[GW (G0W0@PBE)] Al2PSb (P3m1), -1.5% uniaxial strain along [11-20], other dimensions held: calculated minimum vertical band gap = 1.046 eV